{"compound": "CrRhNi2", "space_group": "F222", "system": "+1.2% biaxial strain in the (001) plane", "method": "mBEEF", "net magnetic moment [μB per atom]": 0.22}
{"compound": "Mo3InO9", "space_group": "P6mm, hexagonal", "system": "+3.6% uniaxial deformation along [0001]", "method": "DFT (r2SCAN)", "net magnetic moment [μB per atom]": 0.08}
{"compound": "Hf2TiCrN4", "space_group": "Pmm2, orthorhombic", "system": "(100)-plane biaxial strain: -0.8%", "method": "DFT (PBEsol)", "remark": "doubtful: the k-mesh, or the interpolation on it, may be too coarse", "net magnetic moment [μB per atom]": 0.24}
{"compound": "MgTi4Co5", "space_group": "P4/mmm, tetragonal", "method": "DFT (r2SCAN)", "remark": "doubtful", "net magnetic moment [μB per atom]": 0.33}
{"compound": "CrCoPt6", "space_group": "P4mm, tetragonal", "system": "(001)-plane biaxial strain: -2%", "method": "hybrid DFT (HSE06)", "net magnetic moment [μB per atom]": 0.00}
{"compound": "MnCo2Ni", "space_group": "I-4m2", "system": "on the lattice of WCo2Ni", "method": "DFT (r2SCAN)", "net magnetic moment [μB per atom]": 1.97}
{"compound": "Sr2Mn4Si3Ge", "space_group": "Amm2, orthorhombic", "system": "at 6 GPa", "method": "BEEF-vdW", "net magnetic moment [μB per atom]": 0.75}
{"compound": "Ir5Co", "space_group": "C2/m", "system": "spins 120° spiral", "method": "BLYP", "net magnetic moment [μB per atom]": 0.00}